First-principles data

Bi2Hg [P-3m1, trigonal] by PBEsol+D3 => density of states within about 0.2 eV of the Fermi energy 0.367 states/eV per atom, Fermi velocity averaged over the Fermi surface 7.522 10⁵ m/s
V2TaC2 [Cmc2_1, orthorhombic] by TPSS => density of states within about 0.2 eV of the Fermi energy 0.444 states/eV per atom
Co5W [P-62m, hexagonal] by PBEsol => density of states within about 0.2 eV of the Fermi energy 1.026 states/eV per atom, spin polarization near the Fermi level -21.45 %, maximum spin magnetic moment on a single atom 0.841 Bohr magnetons
Cd3Ir4Si [I4/mmm, tetragonal] by HSE06 => density of states within about 0.2 eV of the Fermi energy 0.231 states/eV per atom, Voigt–Reuss–Hill shear modulus 57.30 GPa, VRH-averaged elastic modulus E 157.0 GPa, elastic stiffness c11 318.8 GPa, elastic stiffness c12 137.8 GPa, elastic stiffness c13 159.3 GPa
CoMnTi6 [I4/mmm, tetragonal], pressure: 4.5 GPa by r2SCAN => density of states within about 0.2 eV of the Fermi energy 1.061 states/eV per atom
niobium diboride [P6/mmm, hexagonal], keeping the WB2 lattice by TM => density of states within about 0.2 eV of the Fermi energy 0.334 states/eV per atom, Fermi velocity averaged over the Fermi surface 8.659 10⁵ m/s
beta-brass (ZnCu), under biaxial strain of +1.5% in the (111) plane by PBEsol => density of states within about 0.2 eV of the Fermi energy 0.247 states/eV per atom, Fermi velocity averaged over the Fermi surface 12.93 10⁵ m/s, elastic strain energy 4.041 meV atom⁻¹, average in-plane normal stress (+ tensile, − compressive) 3.940 GPa
BiGaC [R-3m, rhombohedral] by r²SCAN+rVV10 => density of states within about 0.2 eV of the Fermi energy 0.476 states/eV per atom